Formula & Space group & Theory & Theoretical bandgap energy [eV] \\
\hline
NbW5Ga2 & P-4m2 & r2SCAN & 0.00 \\